{"formula": "La5Si2O12", "sg": "C2/m, monoclinic", "xc": "MACE-MPA-0 (machine-learned potential)", "bulk modulus [GPa]": 129}
{"formula": "MoIr3Co2", "sg": "P-1, triclinic", "xc": "r2SCAN", "remark": "doubtful", "bulk modulus [GPa]": 288}
{"formula": "Ba3Zn2P4", "sg": "C2/m", "xc": "SevenNet-l3i5 (machine-learned potential)", "bulk modulus [GPa]": 40}
{"formula": "Sc4STe5", "sg": "C2/m, monoclinic", "xc": "PET-OMAD-S (machine-learned potential)", "bulk modulus [GPa]": 41}
{"formula": "BaTl2O2", "sg": "R-3m, rhombohedral", "xc": "rev-vdW-DF2", "remark": "doubtful: it relaxed to a cell whose proportions differ from the given one's by over 8%", "bulk modulus [GPa]": 34}
{"formula": "Zn4SeS3", "sg": "Cm, monoclinic", "xc": "PET-OMat-S (machine-learned potential)", "bulk modulus [GPa]": 64}
{"formula": "Ba3MnSb2O6", "sg": "P-3m1", "xc": "CHGNet 0.3.0 (machine-learned potential)", "bulk modulus [GPa]": 43}
{"formula": "half-Heusler TiIrAs", "sg": "F-43m", "xc": "HSE06", "bulk modulus [GPa]": 196}